DFT results

Crystal; Space group; System; Method; Remark; Result
wurtzite GaN; P6₃mc, #186; complex formed by a substitutional Be impurity at the Ga site and a substitutional Mn impurity at the Ga site (BeGa–MnGa), charge +1, Cs symmetry, local vibrational mode: the 3rd highest of 3 found about its light atoms, in a phonon gap; r2SCAN; its lab check passed, but had no case like this; isotope shift of the harmonic wavenumber (¹⁵N in place of ¹⁴N at a nearby N) -6.1 cm-1
sphalerite ZnTe; -; complex formed by a Te vacancy defect and H in an interstitial position (Vac_Te–Hᵢ), charge +1, C2v symmetry, local vibrational mode: the 3rd highest of 4 found about its light atoms, a bend or wag of H across its bonds to Zn and Zn; r2SCAN; -; "isotope shift of the harmonic wavenumber (D in place of the defect's H) -177.7 cm-1; harmonic H/D wavenumber ratio (D in place of the defect's H) 1.410"
diamond-cubic Ge; -; Li in an interstitial position (Liᵢ), at the measured lattice, charge +1, Td symmetry, local vibrational mode: the only one, 3-fold degenerate; r2SCAN; -; isotope shift of the harmonic wavenumber (⁶Li in place of ⁷Li at the defect's Li) 24.6 cm-1
cubic Y2O3; Ia-3; Ge on Y's site next to interstitial H, charge 0, C1 symmetry, local vibrational mode: the 3rd highest of 3, a bend or wag of H across its bond to O; r2SCAN; -; isotope shift of the harmonic wavenumber (¹⁸O in place of ¹⁶O at an O 1.00 Å from the defect's H) -2.5 cm-1
bixbyite In₂O₃; Ia-3, #206; complex formed by a substitutional Mo impurity at the In site and a native O interstitial (Mo_In–Oᵢ), charge 0, C1 symmetry, local vibrational mode: the 4th highest of 6, mostly of atoms other than the defect's O; r2SCAN; "its lab check passed, but had no case like this; may lie within the host's longitudinal optical band"; "isotope shift of the harmonic wavenumber (¹⁸O in place of ¹⁶O at the defect's O) -3.2 cm-1; isotope shift of the harmonic wavenumber (¹⁸O in place of ¹⁶O at an O 2.49 Å from the defect's O) -11.4 cm-1"
zircon (ZrSiO₄); -; complex formed by a substitutional Y impurity at the Zr site and H in an interstitial position (Y_Zr–Hᵢ), charge 0, C1 symmetry, local vibrational mode: the highest of 4, mainly a stretch of O-H; r2SCAN; "the structure may be metastable in r2SCAN; rough, as the stretch pulls hard on its neighbours"; "isotope shift of the harmonic wavenumber (D in place of the defect's H) -875.7 cm-1; harmonic H/D wavenumber ratio (D in place of the defect's H) 1.373; isotope shift of the harmonic wavenumber (¹⁸O in place of ¹⁶O at an O 0.99 Å from the defect's H) -10.5 cm-1"
4H-SiC; -; complex formed by a substitutional Mg impurity at the Si site and a substitutional vanadium impurity at the Si site, 4H polytype, charge 0, Cs symmetry, local vibrational mode: the 2nd highest of 3, mostly of atoms other than the defect's Mg, in a phonon gap; r2SCAN; "its lab check passed, but had no case like this; a nearby empty level may soften the modes too much"; "isotope shift of the harmonic wavenumber (²⁶Mg in place of ²⁴Mg at the defect's Mg) -0.9 cm-1; isotope shift of the harmonic wavenumber (¹³C in place of ¹²C at a C 2.08 Å from the defect's Mg) -14.7 cm-1"
quartz-type GeO₂; -; complex formed by a substitutional P impurity at the Ge site and a substitutional Y impurity at the Ge site (PGe–YGe), charge 0, C1 symmetry, local vibrational mode: the 6th highest of 9, in a phonon gap; r2SCAN; its lab check passed, but had no case like this; isotope shift of the harmonic wavenumber (¹⁸O in place of ¹⁶O at an O 1.56 Å from the defect's P) -12.6 cm-1